DFT results

crystal	symmetry	theory	remark	result	observed
K3Cu3N2	R-3m	r2SCAN+rVV10	-	cell volume per atom 17.3 A^3/atom	-
CaZnSbH	P4/nmm, no. 129	r²SCAN	-	cell volume per atom 19.4 A^3/atom	-
ThGeTe	P4/nmm, no. 129	r²SCAN	-	cell volume per atom 27.6 A^3/atom	-
Sn6Nb5Se16	C2, no. 5	r2SCAN+rVV10	-	cell volume per atom 24.2 A^3/atom	-
CuBe2GaS4	I-42m, no. 121	r²SCAN	-	ε_∞ 5.99; min. optical phonon freq. (Γ point) 126 cm-1; ω_max(Γ) with LO–TO splitting 609 cm-1; average frequency of the IR-active modes 313 cm-1	-
Pb4MgIn2O8	P-1, no. 2	r²SCAN	without LO-TO splitting	highest Γ-point phonon frequency 572 cm-1	-
Li3NbS4	I-42m	r²SCAN	-	crystallographic density D_x 2.31 g/cm3; E_coh 4.21 eV atom⁻¹	Li3NbS4 (rock salt): density 2.92 g/cm³ (powder, mechanochemically prepared, may contain amorphous phase, gas pycnometry)
LiCaCd	Imm2, no. 44	r²SCAN	-	crystallographic density D_x 3.42 g/cm3; E_coh 1.81 eV atom⁻¹; density of states at the Fermi level 0.641 per eV per atom	-